First-principles data

[r2SCAN+rVV10] bilayer of TiNbTe4 (remark: this method failed a lab check: work of separation): work of adhesion (Wad) = 0.367 J/m2
[r2SCAN+rVV10] I-42d AgInS2(110) on Fm-3m NaF(100): ideal work of separation (W_sep) = 0.277 J/m2, minimum interfacial distance = 2.15 Å, dipole-induced potential shift at the interface = 1.05 eV